Calculated properties

When a sheet of CaI2 (space group R-3m) (1 layer) is calculated with DFT-PBEsol, the E_vac − E_CBM is 2.9 eV. When a (100) slab of Ag2MgGeSe4 (space group I-4) (t_film = 14.8 Å) is calculated with DFT-PBEsol, the E_vac − E_CBM is 5.1 eV. We ran DFT-r2SCAN on a (001) slab of RbBS3 (space group P2_1/c) (t_film = 5.6 Å) and found that its E_vac − E_CBM is 2.5 eV. We ran DFT-PBEsol on the (010) surface of Mg2CdHgSe4 (space group Cm) (8.6 Å film) and found that its E_vac − E_CBM is 4.2 eV.